First-principles data

When a Ga vacancy near the interface of Al2SiO5 on GaN(0001) (0.8 Å into the GaN from interface 1, the Ga face, (0001), of GaN against Al2SiO5, at a site bonded to 3 N + 1 O) is calculated with HSE (remark: one site in one model; the defect moves or rebonds away from this site; includes a wider rearrangement of the stack; not converged with the cell's size; this method missed its lab check), the vertical level above valence band of GaN (charge +4 to +3) is 0.85 eV, the relaxation energy after the vertical transition (charge +4 to +3) is 0.77 eV, the vertical level above valence band of GaN (charge +3 to +4) is -0.65 eV, the relaxation energy after the vertical transition (charge +3 to +4) is 0.73 eV and the mass-weighted displacement ΔQ between the charge states (+4/+3) is 2.4 amu^½ Å. We ran HSE on an H interstitial near the Si3N4/GaN(1-100) interface (on the a-Si3N4 side, 1.3 Å from interface 2, bonds: 1 N at charge +1, 1 Si at charge -1) (remark: one site in one model; a metastable level; the H stays a proton, with its electrons on the stack's own atoms; this method missed its lab check; includes rebonding) and found that its vertical level above valence band of GaN (charge -1 to 0) is 0.97 eV, its relaxation energy after the vertical transition (charge -1 to 0) is 1.47 eV and its mass-weighted displacement ΔQ between the charge states (0/-1) is 2.6 amu^½ Å. We ran HSE on an H interstitial near the HfO2/GaN(0001) interface (1.2 Å into the GaN from interface 1, the Ga face, (0001), of GaN against HfO2, bonded to 1 N at charge +1, bonded to 1 Ga + 1 Hf at charge -1) (remark: one site in one model; a metastable level; includes a wider rearrangement of the stack; the H stays a proton, with its electrons on the stack's own atoms; this method missed its lab check; includes rebonding) and found that its vertical level above valence band of GaN (charge 0 to +1) is 1.72 eV, its relaxation energy after the vertical transition (charge 0 to +1) is 1.06 eV and its mass-weighted displacement ΔQ between the charge states (+1/0) is 16.9 amu^½ Å. When interstitial oxygen near the interfaces of SiO2 with the two polar faces of GaN (5.1 Å into the GaN from interface 2, the N face, (000-1), of GaN against SiO2, bonded to 4 Ga at charge +2, bonded to 3 Ga at charge -2) is calculated with HSE (remark: one site in one model; includes a wider rearrangement of the stack; the defect moves or rebonds away from this site; this method missed its lab check), the vertical level above valence band of GaN (charge +2 to +1) is 2.42 eV, the relaxation energy after the vertical transition (charge +2 to +1) is 0.85 eV, the vertical level above valence band of GaN (charge +1 to +2) is 0.76 eV, the relaxation energy after the vertical transition (charge +1 to +2) is 0.82 eV and the mass-weighted displacement ΔQ between the charge states (+2/+1) is 2.4 amu^½ Å.